Calculated properties

Compound & Symmetry & Case & Method & Remark & Result \\
\hline
ZrGe2 & P21/m & - & PBEsol & - & DOS within ~0.4 eV of E_F 0.273 states/eV per atom \\
GeSi4C & P3m1 & neutral Si vacancy defect (site 4 of 4), supercell of 24 atoms & r2SCAN & doubtful & DOS within ~0.4 eV of E_F 0.201 states/eV per atom \\
CaAgCoAs2 & I-4m2 & Ni replacing Co, sublattice concentration 1/6 & PBE & - & DOS within ~0.4 eV of E_F 0.651 states/eV per atom; spin polarisation near the Fermi level -8.86 %; total magnetization of the cell 1.18 μ_B; maximum site-projected spin moment 1.234 μ_B \\
MgYAg & P31m & Ca substituting for Y, 1 in 9 & vdW-DF2 & - & DOS within ~0.4 eV of E_F 0.857 states/eV per atom \\
ZrNbC2 & R-3m & neutral C vacancy defect, supercell of 28 atoms & RPBE & - & DOS within ~0.4 eV of E_F 0.281 states/eV per atom \\
WRuIr2O8 & Cmmm & neutral C interstitial, supercell of 24 atoms & LAK & - & DOS within ~0.4 eV of E_F 0.263 states/eV per atom \\
AuCu3-type YSn3 & Pm-3m & Hf replacing Y, Hf doping level: 25% & PBE & doubtful & DOS within ~0.4 eV of E_F 0.554 states/eV per atom \\
VTiCN & R3m & O replacing N, O doping level: 14.3% & PBEsol & - & DOS within ~0.4 eV of E_F 0.434 states/eV per atom \\
TiTaSi4 & F222 & neutral Ti-on-Ta antisite, 36-atom cell & PBEsol & - & DOS within ~0.4 eV of E_F 0.274 states/eV per atom \\
GeSiCSn & P3m1 & - & PBE & - & DOS within ~0.4 eV of E_F 0.088 states/eV per atom \\
MoSiC2 & P-4m2 & P substituting for Mo, 1 in 8 & r2SCAN & - & DOS within ~0.4 eV of E_F 0.594 states/eV per atom \\
MoReS2Te2 & Imm2 & I replacing S (next to 2 Mo and 1 Re), sublattice concentration 1/8 & AM05 & - & DOS within ~0.4 eV of E_F 0.396 states/eV per atom \\
CuAl7 & P2/m & Pb replacing Al (site 2 of 5), sublattice concentration 1/28 & PBEsol & - & DOS within ~0.4 eV of E_F 0.398 states/eV per atom \\
FeN & I-4m2 & Se replacing N, biaxial ε_∥ = +2.4% on (001), 12.5% Se & LDA & - & DOS within ~0.4 eV of E_F 0.810 states/eV per atom; spin polarisation near the Fermi level -16.04 %; total magnetization of the cell 2.176 μ_B; maximum site-projected spin moment 0.554 μ_B \\
Sn3Si5 & R3m & under +1.6% of biaxial strain in the (0001) plane & PBEsol & - & DOS within ~0.4 eV of E_F 0.068 states/eV per atom \\
LiFeAs & P4/nmm & - & PBEsol & - & DOS within ~0.4 eV of E_F 0.669 states/eV per atom; spin polarisation near the Fermi level -25.27 %; maximum site-projected spin moment 0.312 μ_B \\
Si3C & Imm2 & B replacing Si (site 1 of 3), B doping level: 3.33% & PBEsol & - & DOS within ~0.4 eV of E_F 0.137 states/eV per atom \\
B1 SiC & - & Al replacing Si, Al doping level: 12.5% & PBE+D3 & - & DOS within ~0.4 eV of E_F 0.196 states/eV per atom \\
HfZrCN & R3m & neutral Zr vacancy defect, supercell of 28 atoms & PBE & - & DOS within ~0.4 eV of E_F 0.163 states/eV per atom \\
Ta5NbN6 & Cm & Zr replacing Ta (site 4 of 4), sublattice concentration 1/10 & r2SCAN+rVV10 & - & DOS within ~0.4 eV of E_F 0.090 states/eV per atom \\
fluorite-type PtGa2 & - & - & PBE & doubtful & DOS within ~0.4 eV of E_F 0.394 states/eV per atom \\
Pt3TeS3Se2 & Cm & Fe replacing Pt (next to 3 S, 1 Se and 2 Te), sublattice concentration 1/9 & PBE & - & DOS within ~0.4 eV of E_F 0.325 states/eV per atom; total magnetization of the cell 0.000 μ_B; maximum site-projected spin moment 0.000 μ_B \\
FeCoB & Fmmm & - & revPBE & - & DOS within ~0.4 eV of E_F 0.847 states/eV per atom; spin polarisation near the Fermi level -26.92 %; maximum site-projected spin moment 1.799 μ_B \\
A15 V3Si & Pm-3n & - & r2SCAN & doubtful: the average over energy may be far from the value at the Fermi level itself, and can even change the other way & DOS within ~0.4 eV of E_F 1.090 states/eV per atom \\
2H-NbS2 & P63/mmc & neutral Nb vacancy, 24-atom cell & rSCAN & - & DOS within ~0.4 eV of E_F 0.600 states/eV per atom \\
Hf2Te3S3 & - & Se substituting for S (next to 2 Hf and 1 Te) in a sheet, 1 in 12 & PBE & - & DOS within ~0.4 eV of E_F 0.209 states/eV per atom \\
WMoGe2Si2 & Amm2 & Hf replacing W, Hf doping level: 16.7% & PBE & - & DOS within ~0.4 eV of E_F 0.259 states/eV per atom \\
TaWO4 & Cmmm & Cl replacing O (next to 1 Ta and 2 W), Cl doping level: 12.5% & PBE & doubtful: the cells may differ in a second way, such as a distortion that only some of them made, so their differences needn't come from the stated change & DOS within ~0.4 eV of E_F 0.361 states/eV per atom \\
PtAgCuIn & Pmmm & - & PBE & - & DOS within ~0.4 eV of E_F 0.365 states/eV per atom \\
Hf2TiIrSi4 & Pm & - & r2SCAN+rVV10 & - & DOS within ~0.4 eV of E_F 0.429 states/eV per atom \\
Cu & Fm-3m & substitutional Zn, sublattice concentration 1/27 & PBE & doubtful & DOS within ~0.4 eV of E_F 0.322 states/eV per atom \\
RuO2 & P42/mnm & neutral Ru vacancy defect, supercell of 24 atoms & PBEsol & - & DOS within ~0.4 eV of E_F 0.537 states/eV per atom \\